DFT results

aqueous conversion of [Al(NO3)(OH)(H2O)4]⁺ (octahedral, singlet, ligand bound by 1 O) to [Al(NO3)(OH)(H2O)3]⁺ (octahedral, singlet, ligand bound by 2 O), balanced by liquid water; ligand, in any protonation state: nitrate by r²SCAN-D4/SMD//B3LYP-D4 with no outer waters (remark: not checked against measurements) → standard Gibbs free energy change at 25 °C 12.4 kJ mol⁻¹
the aqueous conversion of [VO2(C2H4NO2)(H2O)] (distorted trigonal bipyramidal, singlet, ligand bound by 1 amine N and 1 carboxyl O) to [VO2(C2H4NO2)(H2O)2] (octahedral, singlet, ligand bound by 1 amine N and 1 carboxyl O), balanced by liquid water; ligand, in any protonation state: glycinate by ωB97M-V/SMD//B3LYP-D4 with no outer waters (remark: not checked against measurements) → standard Gibbs free energy change at 25 °C 13.9 kJ mol⁻¹
aqueous conversion of [Co(C5H7O2)(H2O)4]⁺ (octahedral, quartet, ligand bound by 2 carbonyl O) to [Co(C5H7O2)(H2O)3]⁺ (trigonal bipyramidal, quartet, ligand bound by 2 carbonyl O), balanced by liquid water; ligand, in any protonation state: acetylacetonate by ωB97M-V/SMD//B3LYP-D4 with no outer waters (remark: not checked against measurements) → standard Gibbs free energy change at 25 °C 12.4 kJ mol⁻¹
aqueous conversion of [Ru(C4H4O5)(H2O)4]⁺ (octahedral, doublet, ligand bound by 1 alcohol O and 1 carboxyl O, protonated at carboxyl O) to [Ru(C4H4O5)(H2O)3]⁺ (octahedral, doublet, ligand bound by 1 alcohol O and 2 carboxyl O, protonated at carboxyl O), balanced by liquid water; ligand, in any protonation state: L-malate by PBE0-D3(BJ)/SMD//B3LYP-D4 with no outer waters (remark: not checked against measurements) → standard Gibbs free energy change at 25 °C -1.4 kJ mol⁻¹
aqueous conversion of [Ti(C6H7O7)(OH)(H2O)3]²⁺ (distorted octahedral, singlet, ligand bound by 1 alcohol O and 1 carboxyl O, protonated at carboxyl O ×3) to [Ti(C6H7O7)(OH)(H2O)4]²⁺ (octahedral, singlet, ligand bound by 1 alcohol O, protonated at carboxyl O ×3), balanced by liquid water; ligand, in any protonation state: citrate by r²SCAN-D4/SMD//B3LYP-D4 with no outer waters (remark: not checked against measurements) → standard Gibbs free energy change at 25 °C 32.7 kJ mol⁻¹
aqueous conversion of [RuF(OH)(H2O)4]²⁺ (octahedral, triplet) to [RuF(OH)(H2O)4]²⁺ (octahedral, singlet) by ωB97M-V/SMD//B3LYP-D4 with no outer waters (remark: not checked against measurements) → standard Gibbs free energy change at 25 °C 29.7 kJ mol⁻¹
aqueous conversion of [Ga(CHN4)(H2O)5]²⁺ (octahedral, singlet, ligand bound by 1 ring N) to [Ga(CH2N4)(OH)(H2O)4]²⁺ (octahedral, singlet, ligand bound by 1 ring N, protonated at ring N), balanced by liquid water; ligand, in any protonation state: tetrazolate by r²SCAN-D4/SMD//B3LYP-D4 with no outer waters (remark: not checked against measurements) → standard Gibbs free energy change at 25 °C -1.0 kJ mol⁻¹
aqueous conversion of [Mn(CH2N5)(H2O)5]⁺ (octahedral, sextet, ligand bound by 1 ring N) to [Mn(CH2N5)(H2O)4]⁺ (trigonal bipyramidal, sextet, ligand bound by 1 ring N), balanced by liquid water; ligand, in any protonation state: 5-aminotetrazolate by r²SCAN-D4/SMD//B3LYP-D4 with no outer waters (remark: not checked against measurements) → standard Gibbs free energy change at 25 °C 19.2 kJ mol⁻¹